Computed values

Crystal  Space group  Case  Functional  Remark  Result
niobium  Im-3m  stretched along [100], otherwise unconstrained  PBEsol  past the first instability in r2SCAN  true tensile stress (at 5% tensile strain) 7.99 GPa
scandium trialuminide  Pm-3m  Cu3Au-type (L1_2), tensile loading in the [210] direction, zero transverse and shear stresses  RPBE  -  true tensile stress (at 15% tensile strain) 9.74 GPa; true tensile stress (at 17.5% tensile strain) 10.0 GPa; true tensile stress (at 18.8% tensile strain) 9.94 GPa; true tensile stress (at 20% tensile strain) 9.24 GPa
hafnium disulfide  P-3m1  1T, tension along [0001], other stresses relaxed  rev-vdW-DF2  -  true tensile stress (at 12.5% tensile strain) 1.60 GPa; true tensile stress (at 13.8% tensile strain) 1.57 GPa; true tensile stress (at 15% tensile strain) 1.53 GPa
GaSb  F-43m  under a constant hydrostatic pressure of 4 GPa, in tension along [100], other stresses relaxed, stress and strain counted from the hydrostatic state  RPBE  -  true tensile stress (at 15% tensile strain) 9.05 GPa; true tensile stress (at 17.5% tensile strain) 10.2 GPa; true tensile stress (at 20% tensile strain) 11.0 GPa; true tensile stress (at 22.5% tensile strain) 11.7 GPa; true tensile stress (at 25% tensile strain) 12.0 GPa; true tensile stress (at 27.5% tensile strain) 11.8 GPa
platinum dialuminide  Fm-3m  C1 structure, uniaxially strained normal to (100) with the lateral cell frozen  r2SCAN  -  true tensile stress (at 1.2% tensile strain) 2.21 GPa; true tensile stress (at 3% tensile strain) 5.24 GPa; true tensile stress (at 6% tensile strain) 9.73 GPa; true tensile stress (at 9% tensile strain) 13.6 GPa; true tensile stress (at 12% tensile strain) 16.9 GPa; true tensile stress (at 15% tensile strain) 19.7 GPa
lanthana  P-3m1  A-type phase, stretched along [2-1-10] under uniaxial stress  RPBE  -  true tensile stress (at 1% tensile strain) 0.45 GPa; true tensile stress (at 2.5% tensile strain) 1.12 GPa; true tensile stress (at 5% tensile strain) 2.39 GPa
InAs  F-43m  in uniaxial strain normal to (110), lateral lattice held  RPBE  -  true tensile stress (at 1.2% tensile strain) 0.96 GPa; true tensile stress (at 3% tensile strain) 2.23 GPa; true tensile stress (at 6% tensile strain) 4.10 GPa; true tensile stress (at 9% tensile strain) 5.58 GPa; true tensile stress (at 12% tensile strain) 6.72 GPa; true tensile stress (at 15% tensile strain) 7.52 GPa
tungsten  Im-3m  ordered substitutional alloy with Ga occupying 1/16 of the W sites, neutral W15Ga supercell, space group Pm-3m, uniaxial tension along [100], transverse stresses relaxed  PBEsol  -  true tensile stress (at 15% tensile strain) 23.7 GPa; true tensile stress (at 17.5% tensile strain) 21.6 GPa